DFT results

| crystal | symmetry | case | method | work function [eV] |
|---|---|---|---|---|
| Ru2PAs | Pmn21 | (100) surface, 8.0 Å film | DFT-PBE | 4.80 |
| Si4TiZr | Amm2 | (010) facet, 3.6 Å thick film | DFT-PBEsol | 4.40 |